{"compound": "a-SiO2/largely crystalline HfO2 with a dipole layer of mixed oxide, 75% P plus 25% Ta", "method": "r2SCAN with HSE06's opening", "remark": "a learned potential made the glass", "theoretical band gap E_g of the slab [eV]": 4.551}
{"compound": "a-SiO2/largely crystalline HfO2 with a dipole layer of mixed oxide, 75% Nb plus 25% Dy", "method": "r2SCAN with HSE06's opening", "remark": "a learned potential made the glass; 4f levels left out", "theoretical band gap E_g of the slab [eV]": 4.228}
{"compound": "a-SiO2/largely crystalline HfO2 with an oxide layer holding 3.6×10¹⁴ Gd cations per cm²", "method": "r2SCAN with HSE06's opening", "remark": "a learned potential made the glass; this method failed its lab check; 4f levels left out", "theoretical band gap E_g of the slab [eV]": 4.973}
{"compound": "a-SiO2/largely crystalline HfO2 with a dipole layer of mixed oxide, 50% Dy plus 50% Sn", "method": "r2SCAN with HSE06's opening", "remark": "a learned potential made the glass; 4f levels left out", "theoretical band gap E_g of the slab [eV]": 3.986}
{"compound": "a-SiO2/largely crystalline HfO2 with a dipole layer of mixed oxide, 75% Sn plus 25% W", "method": "r2SCAN with HSE06's opening", "remark": "a learned potential made the glass", "theoretical band gap E_g of the slab [eV]": 3.585}
{"compound": "a-SiO2/largely crystalline HfO2 with a dipole layer of mixed oxide, 50% Ba plus 50% Sc", "method": "r2SCAN with HSE06's opening", "remark": "a learned potential made the glass", "theoretical band gap E_g of the slab [eV]": 4.823}
{"compound": "amorphous SiO2/largely crystalline HfO2 with an oxide layer of 50% Dy and 50% Pa", "method": "r2SCAN with HSE06's opening", "remark": "a learned potential made the glass; 4f levels left out", "theoretical band gap E_g of the slab [eV]": 4.234}
{"compound": "a-SiO2/largely crystalline HfO2 with a dipole layer of mixed oxide, 50% C plus 50% Ca", "method": "r2SCAN with HSE06's opening", "remark": "a learned potential made the glass", "theoretical band gap E_g of the slab [eV]": 4.893}